one Mn atom on free-standing graphene with a divacancy whose 4 rim atoms are each terminated by one H was studied in r2SCAN+rVV10 (remark: not checked against measurements; assumes that the spin changes freely), where its trans-sheet penetration energy barrier measured from the deepest adsorption or binding site equals 0.79 eV. wurtzite ZnO with Ca on 16.7% of the cation sites (stress-free, one quasi-random Zn40Ca8O48 cell) was studied in HSE06 (remark: not checked against measurements), where its electromechanical coupling coefficient k_t² equals 13.1 %.